Sr3Al2Sn4 (space group No. 12) / BEEF-vdW / density of states within about 0.2 eV of the Fermi level: 0.153 states/eV per atom
Rh3ReAs4 (space group No. 6) / vdW-DF-C09 / density of states within about 0.2 eV of the Fermi level: 0.540 states/eV per atom
ZrPtSe3Te (space group No. 8) / r2SCAN+D3(BJ) / density of states within about 0.2 eV of the Fermi level: 0.197 states/eV per atom
CrIr3 (space group No. 194), under uniaxial strain of +2.25% in the [0001] direction / DFT (LDA) / density of states within about 0.2 eV of the Fermi level: 0.870 states/eV per atom / largest spin moment on one atom: 0.000 μB / spin polarisation near the Fermi level: 24.72 %
Y8ON (space group C2) / vdW-DF2 / density of states within about 0.2 eV of the Fermi level: 1.277 states/eV per atom
PtNi7 (space group No. 187), under biaxial strain of -2.4% in the (0001) plane / DFT-HSE06 (remark: doubtful: the cells may be in different spin or electronic states, so their differences needn't come from the stated change) / density of states within about 0.2 eV of the Fermi level: 0.310 states/eV per atom / spin polarisation near the Fermi level: -33.70 % / largest spin moment on one atom: 1.018 μB
C15 NbCo2 (space group Fd-3m) / DFT (LDA) / density of states within about 0.2 eV of the Fermi level: 1.532 states/eV per atom
BaAgAl2 (space group No. 166), at the lattice parameters of BaAgZn2 / DFT-HSE06 / density of states within about 0.2 eV of the Fermi level: 0.745 states/eV per atom / mean Fermi velocity: 4.087 10⁵ m/s
Fe3CoN4 (space group No. 215), (001) in-plane biaxial strain of +1.5%, no out-of-plane cell relaxation / LAK / density of states within about 0.2 eV of the Fermi level: 0.390 states/eV per atom
Y2MnPt3Si4 (space group No. 115) / DFT (LDA) / density of states within about 0.2 eV of the Fermi level: 0.483 states/eV per atom
LaGe (space group No. 194), relaxed from the NiAs structure type / DFT-PBEsol / density of states within about 0.2 eV of the Fermi level: 1.171 states/eV per atom / energy relative to the Cmcm structure: 432.0 meV/atom
Re2Se3Te (space group No. 156) / TPSS / density of states within about 0.2 eV of the Fermi level: 1.006 states/eV per atom
Ni6In2SnSb (space group No. 25) / MGGAC / density of states within about 0.2 eV of the Fermi level: 0.577 states/eV per atom
PbSnHgTe3 (space group Imm2) / DFT-HSE06 / density of states within about 0.2 eV of the Fermi level: 0.263 states/eV per atom
Al5As2Sb3 (space group R-3m), -2% uniaxial strain along [0001] / DFT-PBEsol / density of states within about 0.2 eV of the Fermi level: 0.396 states/eV per atom / energy relative to the unstrained cell: 2.045 meV/atom / uniaxial stress, positive in tension: -1.459 GPa
body-centered cubic Sr, under biaxial strain of +0.75% in the (111) plane / r2SCAN+rVV10 / density of states within about 0.2 eV of the Fermi level: 1.544 states/eV per atom / mean Fermi velocity: 2.879 10⁵ m/s / energy relative to the unstrained cell: 0.720 meV/atom / mean in-plane stress, positive in tension: 0.219 GPa
TiCo5As (space group No. 123) / DFT-r2SCAN (remark: doubtful) / density of states within about 0.2 eV of the Fermi level: 0.810 states/eV per atom / spin polarisation near the Fermi level: -79.60 % / largest spin moment on one atom: 1.495 μB
La4AuAg2Ga (space group No. 166) / WC / density of states within about 0.2 eV of the Fermi level: 0.974 states/eV per atom
WMoRuCu (space group No. 25) / DFT (LDA) / density of states within about 0.2 eV of the Fermi level: 0.752 states/eV per atom / mean Fermi velocity: 3.946 10⁵ m/s
cubic perovskite BaNbO3 (space group Pm-3m), at 2 GPa / vdW-DF2 / density of states within about 0.2 eV of the Fermi level: 0.289 states/eV per atom / shear modulus (Hill average): 88.59 GPa / Young's modulus (Hill average): 225.1 GPa / elastic constant C11: 297.6 GPa / elastic constant C12: 96.36 GPa / elastic constant C44: 81.35 GPa
Au2CdZn (space group P4/mmm), started as P4/mmm / PBEsol+D3(BJ) / density of states within about 0.2 eV of the Fermi level: 0.230 states/eV per atom / mean Fermi velocity: 13.33 10⁵ m/s
Ti6O (space group No. 162), uniaxial [0001] strain of +2%, laterally clamped / DFT-HSE06 / density of states within about 0.2 eV of the Fermi level: 0.481 states/eV per atom
1T-Nb2CS2 (space group No. 164), under +2.25% shear between [1-100] and [0001] / HSE06+D3(BJ) / density of states within about 0.2 eV of the Fermi level: 0.235 states/eV per atom
RbPrS2 (space group No. 166), (0001) in-plane biaxial strain of +1.5%, no out-of-plane cell relaxation / DFT (LDA) / density of states within about 0.2 eV of the Fermi level: 2.885 states/eV per atom / mean Fermi velocity: 0.314 10⁵ m/s / spin polarisation near the Fermi level: 100 % / largest spin moment on one atom: 2.012 μB
TiAuAl (space group P63/mmc) / DFT-r2SCAN / density of states within about 0.2 eV of the Fermi level: 0.863 states/eV per atom
AuPd5 (space group No. 12), at 16 GPa / DFT-PBEsol / density of states within about 0.2 eV of the Fermi level: 1.649 states/eV per atom
Fe3Mn2Ni (space group No. 12), at 9 GPa / PBEsol+SOC / density of states within about 0.2 eV of the Fermi level: 1.084 states/eV per atom / largest spin moment on one atom: 0.836 μB / largest orbital moment on one atom, in size: 0.021 μB
Hf4O5 (space group No. 87) / r2SCAN-L / density of states within about 0.2 eV of the Fermi level: 0.313 states/eV per atom
Ge3Si3C2 (space group No. 6), under biaxial strain of +1.5% in the (001) plane / r2SCAN+rVV10 / density of states within about 0.2 eV of the Fermi level: 0.129 states/eV per atom
MoP2 (space group No. 12), uniaxial [001] strain of +2.4%, laterally clamped / DFT-HSE06 / density of states within about 0.2 eV of the Fermi level: 0.128 states/eV per atom / energy relative to the unstrained cell: 9.649 meV/atom / uniaxial stress, positive in tension: 9.235 GPa
LuNb2Al4 (space group I4/mmm), +1% biaxial strain in the (001) plane / vdW-DF2 / density of states within about 0.2 eV of the Fermi level: 0.517 states/eV per atom / energy relative to the unstrained cell: 2.762 meV/atom / mean in-plane stress, positive in tension: 2.219 GPa
Ti2PdAuGa4 (space group No. 38) / WC / density of states within about 0.2 eV of the Fermi level: 0.730 states/eV per atom